dissociation of adsorbed CH2CO into adsorbed CHCO and H on Cu(111)
functional: harmonic transition-state theory on r²SCAN+rVV10//rev-vdW-DF2
remark: the same calculation in rev-vdW-DF2 missed its lab check on barriers
200 °C forward rate constant, log10(k/s⁻¹): 5.1
300 °C forward rate constant, log10(k/s⁻¹): 6.4
400 °C forward rate constant, log10(k/s⁻¹): 7.4
log10 of the reverse reaction rate per site in s⁻¹ at unit coverages and 300 °C: 3.4
log10 of the fraction of gas-phase collisions with the surface that lead to reaction at 300 °C: -4.8

gas-phase dissociative electron attachment e⁻ + MnCp(CO)(NCMe) → MnCp(NCMe)⁻ + CO, NCMe: acetonitrile
functional: PBE0-D3(BJ)//ωB97X-D3(BJ)
remark: not checked against measurements; a ground state's spin is unsure
Eth (thermochemical, 0 K): 0.35 eV

β-Ga2O3 [C2/m], Al on Ga's site next to Zr on Ga's site, charge +1, on the Ga site with 6 O at 1.94 to 2.07 Å, atom: O with 1 Ga at 1.87 Å, 1 Al at 1.91 Å and 1 Zr at 2.02 Å, 1.9 Å from the defect
functional: PBEsol ΔSCF on r²SCAN geometries
remark: such values missed their lab check
O 1s core-level shift relative to the same site in the perfect crystal: 0.63 eV
O 1s binding energy minus its site-averaged value in the defect-free lattice: 0.41 eV

freestanding (-111)-oriented monoclinic Hf0.5Zr0.5O2 (P21/c) thin film with a thickness of 6 cation layers, Hf and Zr in alternate planes, bare, doped with 2 Lu for Hf and 1 O vacancy per 44 Å² cell, dopants in the middle layers
functional: r²SCAN+rVV10
remark: not checked against measurements
energy of solution of Lu from cubic bixbyite Lu2O3, releasing monoclinic HfO2: 0.752 eV per Lu
magnitude of the change in the vacuum-level step ΔE_vac due to doping: 0.02 eV

hafnon (HfSiO4), F–B defect pair (F_O–B_Si), charge +1, spin 1/2, about Cs symmetry, nucleus: O with 1 Si at 1.63 Å and 2 Hf at 2.09 to 2.34 Å, 2.85 Å from the atom with the most spin, mean of 2 alike
functional: PBEsol on HSE06 geometries
¹⁷O Fermi contact term: -2.48 MHz
¹⁷O anisotropic hfi parameter (A∥ − a)/2: -4.58 MHz
spin density integrated over the atom's Voronoi cell: 0.028 electrons

six-coordinated surface site of ScF3(100), reaction ScI2* + F* + SiI4(g) → ScI3* + SiFI3(g) at a top Sc atom (originally bonded to 6 F), surface unit cell of 1.62 nm²
functional: HSE06-D3(BJ)//r²SCAN+rVV10
remark: not checked against measurements; a state may be metastable
reaction energy of the ligand's uptake: 0.51 eV

Si3N4/Si(001), Si atom (bonded to 3 Si at 2.37 to 2.43 Å; 3.6 Å from the defect's centre; 9.3 Å into the Si from the other interface) at a Si vacancy (charge -2; 9.3 Å into the Si from the interface) in a stack
functional: r²SCAN ΔSCF on HSE06 geometries
remark: atoms' shifts narrowly missed their lab check; one small model of the interface; the frozen core made Si's shifts 12% too large in test molecules; not converged with the cell's size
silicon 2p core-electron binding energy relative to its average inside the Si with the defect absent: -1.05 eV

CF2 adsorbed on GaAs(110) with one OH on each top Ga and one H on each top As, coverage 0.74 per nm², reacted: CHOF2 (with OH from the surface, on Ga)
functional: r²SCAN+rVV10
remark: not checked against measurements; the surface is metastable, as it has a lower form; other products may be lower
reactive chemisorption energy, gas-phase reference (negative = exothermic): -2.42 eV

bare cubic TaN(100), distorted, surface Ta atom (bonded to 5 N, and to S of the adsorbate; 0.6 Å below the adsorbate-free surface's top heavy atom) beside intact adsorbed MeSH, coverage 0.65 per nm²
functional: PBEsol ΔSCF on r²SCAN+rVV10 geometries
remark: its lab check passed, but had no case like this; the thin slab distorts; the surface is metastable, as it has a lower form; the slab is probably too thin, so it may be 0.4 eV off
Ta 4f7/2 CLS relative to the substrate component: -0.17 eV

reaction CN* → C* + N* on Ru/Si-terminated CsCl-type RuSi(110) precovered with 14.4 Si per nm², 0.97 nm² surface supercell
functional: harmonic transition-state theory on RPBE//rev-vdW-DF2
remark: the surface itself rearranges; only an estimate, as no saddle converged
log10 of the reverse reaction rate per site in s⁻¹ at unit coverages and 300 °C: -10.4

Ta at the Rh(111)‖3C-SiC(111) coincidence interface, SiC being Si-terminated, 1 solute per 0.75 nm², 4:3 surface unit cell match, twist angle 30°, SiC strain 0.7% and 0.7%
functional: r²SCAN
remark: not checked against measurements; an idealized interface, with no sites tried inside the SiC
impurity segregation energy from substitutional solution in bulk rhodium, energetically most favourable site (negative if bound): -0.11 eV

pristine (111) facet of bixbyite-phase Y2O3, etch step *Y + *OH + HBr(g) → *Y-Br + H2O(g) (HBr turning OH into H2O; once the site has reacted with 1 HBr), 1.94 nm² supercell
functional: r²SCAN+rVV10
vacuum-referenced highest occupied eigenvalue of the slab prior to the step: -5.81 eV
lowest unoccupied orbital energy of the initial slab on the absolute vacuum scale: -2.29 eV
out-of-plane dipole change per cell at the transition state (relative to the surface before reaction, positive outwards): -0.43 e Å

Hf(OH)Cl3 + H2O → Hf(OH)2Cl2 + HCl (gas-phase protonolysis)
functional: transition-state theory with Eckart tunneling on CCSD(T)//ωB97X-D3(BJ)
remark: the same calculation in ωB97M-V missed its lab check on rates; its basis overbinds saddles with such heavy atoms, so the barrier is probably too low
log10 rate constant (cm3 molecule-1 s-1, 100 °C, high-P limit): -15.8
log10 rate constant (cm3 molecule-1 s-1, 200 °C, high-P limit): -15.1
log10 rate constant (cm3 molecule-1 s-1, 300 °C, high-P limit): -14.7
log10 rate constant (cm3 molecule-1 s-1, 400 °C, high-P limit): -14.3

reaction Pt(CH3)3(Cp)* → Pt(CH3)3* + (Cp)* on Si-terminated PtSi(011) (axes b < a < c) precovered with 5.7 I per nm², 1.58 nm² surface supercell
functional: harmonic transition-state theory on optB88-vdW//rev-vdW-DF2
remark: the same calculation in rev-vdW-DF2 missed its lab check on clean surfaces' barriers; the surface itself rearranges; the layer rearranges into a higher form than its reference, and a lower one may exist; may be too fast, as any rise to the separated fragments isn't counted
200 °C forward rate constant, log10(k/s⁻¹): 0.8
300 °C forward rate constant, log10(k/s⁻¹): 2.6
400 °C forward rate constant, log10(k/s⁻¹): 4.0
log10 of the reactive uptake coefficient at 300 °C, excluding site blocking by the layer: -10.6

the aqueous cleavage of the Si-Ge bond of Si(GeH3)(OH)2-GeH3 (a cluster model of SiGe) by HF2⁻, 6 further explicit waters, etchant at 1 mol/L, associative path
functional: ωB97M-V/SMD//B3LYP-D4
remark: this method missed its lab check; ωB97M-V's barriers for Ge and SiGe are far above those from measured etch rates
gas-phase ΔEel part of the activation Gibbs energy at 25 °C: -42.3 kJ/mol
continuum solvation contribution to ΔG‡ at 25 °C: 30.4 kJ/mol
ΔZPE‡ at 25 °C: 5.4 kJ/mol
thermal enthalpy term in the activation free energy at 25 °C: 0.1 kJ/mol
activation entropy term −TΔS‡ at 25 °C: 55.4 kJ/mol

α-cristobalite SiO2(101) with a single-silanol density of 4.9 nm⁻², reaction O-GeCl3* + NH3 → O-GeCl2(NH2)* + HCl (co-reactant's ligand exchange; following O-H* + GeCl4 → O-GeCl3* + HCl; the grafted Ge is bonded to one O of the surface), 1.63 nm² surface cell
functional: r²SCAN+rVV10
vacuum-aligned highest occupied eigenvalue of the slab in the final state without any gas-phase product: -7.86 eV
vacuum-referenced LUMO level of the slab after the step and desorption of any gaseous product: -2.26 eV
net change over the step in the simulation cell's out-of-plane dipole (positive outwards, initial surface to final surface, any gas-phase product removed): 0.17 e Å

orthorhombic RhSi [Pnma], freestanding [100]-oriented nanowire, 0.79 nm in diameter,, 20 atoms/cell, cell formula Rh10Si10
functional: r²SCAN
remark: not checked against measurements; partly reconstructed from the ideal cut
per-atom excess energy E_exc vs. bulk (0 K): 0.903 eV/atom
excess energy per unit nominal surface area at 0 K: 2.10 J/m²

monoclinic HfO2, La–C defect pair (La_Hf–C_O), charge +2, spin 1/2, on the O site with 3 Hf at a mean 2.08 Å, about C1 symmetry, nucleus: O with 4 Hf at 2.10 to 2.23 Å, 2.65 Å from the atom with the most spin
functional: r²SCAN on HSE06 geometries
¹⁷O quadrupolar coupling constant CQ: -1.02 MHz
spin density integrated over the atom's Voronoi cell: 0.022 electrons

intergranular diffusion of F along the Σ5 (210)[001] symmetrical tilt boundary in fcc Ir
functional: r²SCAN
remark: this method missed its lab check
Q ∥ [001] (incl. any defect formation): 1.42 eV
Q ∥ [1-20] (incl. any defect formation): 1.44 eV
activation energy in the easiest direction minus the bulk value: -1.51 eV
lowest grain-boundary diffusion activation energy relative to bulk, including the segregation energy: -2.92 eV

second intermediate in the aqueous cleavage of the Si-O bond of Si(OH)-O at a corner of the cube Si8O12, whose other corners bear H (a cluster model of SiO2) by acid hydrolysis with H3O⁺, 3 further explicit waters, etchant at 1 mol/L, associative path; at this point: adduct
functional: ωB97M-V/SMD//B3LYP-D4
Si-O Wiberg bond order (bond to the leaving group): 0.37
IAO-derived charge of the silicon center: 1.90 e
IAO charge on the leaving O: -0.84 e

transition state of the gas-phase protolysis Rh(CH2CHCHCH2)Cp + HCl → Rh(CH2CHCHCH2)Cl + CpH, singlet PES
functional: ωB97X-D3(BJ)
length of the breaking Rh–C bond: 2.24 angstrom
bond order (Mayer) of the Rh–C bond undergoing cleavage: 1.07
length of the breaking H–Cl bond: 1.34 angstrom
bond order (Mayer) of the H–Cl bond undergoing cleavage: 0.79
d(Rh–Cl) of the forming bond: 2.64 angstrom
Mayer bond order of the incipient Rh···Cl bond: 0.31

bixbyite In2O3, Ag on the In site, charge -1, spin 1/2, on the In site with 6 O at a mean 2.19 Å, about C2 symmetry, nucleus: Ag with 6 O at 2.12 to 2.52 Å, part of the defect and with the most spin
functional: r²SCAN on HSE06 geometries
remark: transition-metal guests' couplings missed their lab check; the orbital term is left out, and may be large
isotropic component of the silver-107 hyperfine tensor: 115 MHz
¹⁰⁷Ag dipolar hyperfine coupling T (A∥ = a_iso + 2T): 30.6 MHz

amorphous In-Ga-Zn oxide (In:Ga:Zn = 1:3:2), O atom (bonded to 2 In and 1 Ga; 3.19 Å from the defect) at an O vacancy with one H 2.1 Å away (charge -1; as H on metal; the missing O was bonded to 1 In, 1 Ga and 1 Zn; the metals nearest to the vacant site are Zn at 1.5 Å, Ga at 1.6 Å, In at 2.4 Å, Ga at 3.1 Å and Zn at 3.3 Å)
functional: r²SCAN
remark: not checked against measurements; a learned potential made the glass; the structure isn't a minimum in HSE06; metals trap two of the electrons, and in HSE06 such forms are almost never as stable as charge +1; without the cell's charged background, about 0.2 eV higher per unit of positive charge; with the core hole its sign may differ
O 1s XPS binding energy shift (initial-state approximation) referenced to the mean of all O sites in the defect-free film: -0.61 eV
initial-state O 1s core-level binding energy shift relative to the same atom in the defect-free structure: -0.13 eV

monoclinic-phase HfO2(010) capacitor with W(110) electrodes and 5.6 excess O atoms per nm², Hf atom (bonded to 8 O at 2.01 to 2.36 Å; bonded to the added O; 3.1 Å into the monoclinic HfO2(010) from the electrode's outer plane) at interstitial O (1.3 Å outside the electrode's outer plane) in a stack
functional: PBEsol ΔSCF on r²SCAN geometries
remark: atoms' shifts narrowly missed their lab check; one small model of the interface; a final state screened by an electron from the metal, up to 1 eV under the poorly screened one; the frozen core made Hf's shifts 21% too large in test molecules
change in the same atom's Hf 4f binding energy on introducing the defect: 0.54 eV
Hf 4f chemical shift due to initial-state effects, relative to the same atom in the defect-free system: 0.47 eV
final-state (screening) contribution to the Hf 4f binding energy shift relative to the same atom in the defect-free structure: 0.07 eV

non-crystalline In-Zn oxide of metal composition In:Zn = 1:3, Zn atom (with a share of the trapped electrons; neighbours O at 1.95, 2.02 and 2.12 Å; nearest metal Zn at 2.48 Å; 1.62 Å from the defect) at an O vacancy (charge 0; the missing O was bonded to 4 Zn; nearest metals Zn at 1.6 Å, Zn at 1.8 Å, Zn at 1.9 Å, Zn at 2.1 Å and Zn at 3.5 Å)
functional: r²SCAN
remark: such values missed their lab check; a learned potential made the glass
zinc-67 quadrupolar coupling C_Q: 21.4 MHz
η (EFG): 0.51

single Br atom on free-standing graphene, divacancy with 4 rim C → N substitutions
functional: r²SCAN+rVV10
remark: barely checked against measurements
E_ads at the preferred site (vs. isolated atom, > 0 if bound): 0.70 eV
relative energy at the most stable site, ½ Br2 reference: 0.45 eV
deepest-site energy referenced to an adatom on the defect-free sheet: 0.04 eV

Ru(trimethylenemethane)(CO)3* → Ru(CO)3* + trimethylenemethane* on Ru(10-15) precovered with 8.9 O per nm², 1.69 nm² cell, tmm: trimethylenemethane
functional: rev-vdW-DF2
remark: this method missed its lab check on clean surfaces' barriers; the layer has a lower arrangement that the search missed; the layer rearranges into a higher form than its reference, and a lower one may exist; the search may have missed a lower arrangement of the layer; the clean surface's value is doubtful
change in transition-state energy from the clean surface, with both energies relative to the gas: 2.75 eV

an extra Fe atom in hydrogenated amorphous silicon nitride (SiN:H) with 20% H, charge +1, Fermi level at mid-gap, mean over cells' lowest sites
functional: DD-PBE0 on r²SCAN geometries
remark: not checked against measurements; the glass is a bond-switching model; the glass settled further in some cells
formation energy with μ_Fe set to the energy of an isolated Fe atom: -1.68 eV

amorphous In-Ga-Zn oxide (In:Ga:Zn = 2:3:1), O atom (bonded to 1 In and 2 Ga; 3.36 Å from the defect) at interstitial H (charge -1; as H on metal; nearest metals In at 1.7 Å, In at 3.0 Å, Ga at 3.1 Å, Ga at 3.3 Å and Ga at 3.6 Å)
functional: r²SCAN
remark: such values missed their lab check; a learned potential made the glass; usually not the lowest form at this charge
¹⁷O QCC (C_Q): 4.50 MHz
η (EFG): 0.77

rutile SnO2 [P42/mnm], C on O's site, charge -1, 1 unpaired electron, no free-carrier scattering, 1e20 defects/cm³
functional: HSE06 (partly with r²SCAN force constants) + T-matrix and Boltzmann transport
remark: the same calculation in r2SCAN missed its lab check on dopants that give free carriers; the defect's scattering is probably a little low; leaves out scattering by the defect's spin or reorientation
phonon thermal conductivity normal to the c-axis at 300 K: 37.4 W m-1 K-1
lattice thermal conductivity along the c axis at 300 K: 55.1 W m-1 K-1

TS1 for Al–N cleavage by H3PO4 in the AlN cluster model Al(NH2)2(NH3)-NHAl(NH2)2(NH3) in aqueous solution, 3 further explicit waters, etchant at 1 mol/L, a path on which the metal first binds the new group; at this point: Al-O forms
functional: B3LYP-D4/C-PCM
r(Al–N_leaving): 1.938 angstrom
magnitude of the imaginary frequency ν‡: 81 cm⁻¹
incipient Al–O bond length: 2.971 angstrom
attack angle relative to the bond to the leaving group: 76 °

sapphire (Al2O3), H–Zr defect pair (H_i–Zr_Al), charge +1, spin 1/2, about C1 symmetry, nucleus: O with 1 H at 1.59 Å and 4 Al at 1.90 to 2.04 Å, 1.59 Å from the atom with the most spin
functional: DD-PBE0 on HSE06 geometries
remark: this charge is never the stable one
¹⁷O Fermi contact term: -95.9 MHz
¹⁷O anisotropic hfi parameter (A∥ − a)/2: -27.2 MHz
¹⁷O quadrupolar coupling constant CQ: 1.65 MHz
spin density integrated over the atom's Voronoi cell: 0.159 electrons